Computed values

Crystal  Symmetry  System  Method  Remark  Result
Ge  -  As(Ge)-B(Ge) associate, at the measured lattice, charge 0, C3v symmetry, local vibrational mode: the 2nd highest of 2  HSE06  -  vibrational wavenumber in the harmonic approximation using a cell with 64 sites and a single k point 470 cm^-1
4H-SiC  P6₃mc  B(Si)-Ga(Si) associate, 4H polytype, charge -1, C1 symmetry, local vibrational mode: the highest of 3, in a phonon gap  PBEsol at r2SCAN's lattice  its lab check passed, but had no case like this  vibrational wavenumber in the harmonic approximation using a cell with 96 sites and a single k point 689 cm^-1
pristine Ru(0001) slab  -  band of the rock of CH3 bonded to three Ru (the higher in wavenumber of 2 such; one mode per cell) at the reacting site before the step Me* + H* → CH4 (earlier: CH4 dissociates at a bond to H), simulation cell of 1.0 nm²  rev-vdW-DF2  such values missed their lab check in r2SCAN+rVV10  harmonic vibrational frequency 517 cm^-1
Ir(111), with a quarter layer of O in fcc hollows (2×2)  -  band of the bend of CH bonded to two C and Ru (the 6th highest in wavenumber of 6 such; 3 modes per cell) at the reacting site after the step Ru(EtCp)2 → C14H17Ru* + H* (Ru(EtCp)2 dissociates at a C-H bond of an ethyl's CH3), 1.0 nm² cell  PBEsol  such values missed their lab check in r2SCAN+rVV10; the product may have lower forms  harmonic vibrational frequency (intensity-weighted average) 790 cm^-1
β-Si3N4(0001) with 6.0 OH and 6.0 NH per nm²  -  band of the N-H stretch of hydrogen-bonded NH bonded to two Si (one mode per cell) at the reacting site before the step O-H* + SiMe3(NMe2) → O-SiMe3* + HNMe2, 1.5 nm² cell  rev-vdW-DF2  such values missed their lab check in r2SCAN+rVV10  harmonic vibrational frequency 3279 cm^-1
α-cristobalite SiO₂(101) with a single-silanol density of 4.9 nm⁻²  -  gain peak (mostly the O-H stretch of hydrogen-bonded OH bonded to Ru and Si) in the infrared difference spectrum (after less before, reacting groups only, field normal to the surface, 20 cm-1 line width) of the step O-Ru(C5H5)(CO)2* + H2O → O-Ru(OH)(CO)2* + CpH (earlier: RuCpEt(CO)2 binds at O-H and loses Et as C2H6), simulation cell of 1.6 nm²  r2SCAN+rVV10  such values missed their lab check in r2SCAN+rVV10; the product may have lower forms  harmonic vibrational frequency 3594 cm^-1
hydroxylated m-HfO₂(001) with 7.6 bridging OH/nm²  -  band of the antisymmetric Hf-O stretch of OH bonded to two Hf (mixed with the symmetric Hf-O stretch of OH bonded to two Hf; 2 modes per cell) at the reacting site before the step O-H* + HfCl4 → O-HfCl3* + HCl, simulation cell of 1.1 nm²  r2SCAN+rVV10  such values missed their lab check in r2SCAN+rVV10; less sure, as it couples to atoms that were held  harmonic vibrational frequency (intensity-weighted average) 522 cm^-1
θ-Al2O3  C2/m  Ga on Al's site next to interstitial H, charge +1, C1 symmetry, local vibrational mode: the highest of 3, mainly a stretch of O-H  r2SCAN  rough, as the stretch pulls hard on its neighbours  harmonic frequency 1774 cm^-1; vibrational wavenumber in the harmonic approximation using a cell with 100 sites and a single k point 1744 cm^-1; harmonic frequency with the defect's H replaced by D 1330 cm^-1; harmonic vibrational frequency with ¹⁸O substituted for ¹⁶O at an O site 1.09 Å from the defect H atom 1766 cm^-1
GaN  -  Be(Ga)-V(N) associate, charge 0, C3v symmetry, local vibrational mode: the 2nd highest of 3, 2-fold degenerate, in a phonon gap  r2SCAN  its lab check passed, but had no case like this  harmonic frequency 456 cm^-1
otherwise H-terminated Si(110)  -  band of the antisymmetric deformation of SiH3 bonded to Si (2 modes per cell) at the reacting site after the step SiH3CH3(g) → SiH3* + CH3* (at two bonded surface atoms (bare Si and bare Si)), simulation cell of 1.3 nm²  r2SCAN+rVV10  the product may have lower forms  harmonic vibrational frequency (intensity-weighted average) 939 cm^-1; harmonic wavenumber with deuterium substituted for hydrogen 673 cm^-1
pristine Al(111) slab  -  band of the antisymmetric deformation of CH3 bonded to Si (6 modes per cell) at the reacting site after the step SiMe3(NMe2) → SiMe3* + NMe2*, simulation cell of 1.1 nm²  r2SCAN+rVV10  such values missed their lab check in r2SCAN+rVV10; the product may have lower forms  harmonic vibrational frequency (intensity-weighted average) 1442 cm^-1; harmonic wavenumber with deuterium substituted for hydrogen 1040 cm^-1
pristine Mo(110) slab  -  band of the symmetric Mo-Cl stretch of Cl bonded to two Mo (one mode per cell) at the reacting site after the step MoCl5 → MoCl4* + Cl*, simulation cell of 1.1 nm²  PBEsol  such values missed their lab check in r2SCAN+rVV10; the product may have lower forms  harmonic vibrational frequency 313 cm^-1
AlN  -  Be(Al)-C(N) associate, charge +4, C1 symmetry, local vibrational mode: the 2nd highest of 3, shared by the defect's Be and C  HSE06 at r2SCAN's lattice  -  vibrational wavenumber in the harmonic approximation using a cell with 72 sites and a single k point 1110 cm^-1
ordered Hf₀.₅Zr₀.₅O₂  Pc  C(O)-Ta(Hf) associate, polar orthorhombic phase, Hf and Zr in alternate (001) planes, charge -3, at a 4-fold site of O, C1 symmetry, local vibrational mode: the only one  RPBE at r2SCAN's lattice  its lab check passed, but had no case like this  harmonic frequency 841 cm^-1
CuAu-I ordered InGaAs2  P-4m2  Sn on In's site next to interstitial H, In and Ga in alternate (001) planes (the real alloy is mostly random), charge 0, Cs symmetry, local vibrational mode: the highest of 3, mainly a stretch of Sn-H  HSE06 at r2SCAN's lattice  -  vibrational wavenumber in the harmonic approximation using a cell with 64 sites and a single k point 1447 cm^-1
cubic Y2O3  Ia-3  Si on Y's site next to a vacancy of O, charge +2, C1 symmetry, local vibrational mode: the 3rd highest of 4, mainly a stretch of O-Si  HSE06 at r2SCAN's lattice  its lab check passed, but had no case like this  harmonic frequency 767 cm^-1